Simulation summary

* O-doped wurtzite AlN with O on 6.25% of anion sites and charge-compensating vacancies on 2.08% of cation sites, Al47N45O3 supercell, +1% biaxial strain in the (0001) film plane: r2SCAN+rVV10 effective coordination number of Al 4.0, mean bond length of Al 1.892 Å, effective coordination number of N 4.0, mean bond length of N 1.895 Å, effective coordination number of O 3.0, mean bond length of O 1.824 Å